DFT results

ferroelectric LiNbO3, substitutional Ge impurity at the Nb site (Ge(Nb)) by HSE06 (remark: this charge state isn't settled) → closest germanium–oxygen distance, charge state +3 1.72 Å, Ge off-site displacement, q = +3 0.77 Å, closest germanium–oxygen distance, charge state -1 1.85 Å, Ge off-site displacement, q = -1 0.03 Å, closest germanium–oxygen distance, charge state -3 2.02 Å, Ge off-site displacement, q = -3 0.09 Å
HfZrO4 (space group Cmmm), Ge on Zr's site by r2SCAN → closest germanium–oxygen distance, charge state +1 1.89 Å, Ge off-site displacement, q = +1 0.12 Å, closest germanium–oxygen distance, charge state 0 1.95 Å, Ge off-site displacement, q = 0 0.00 Å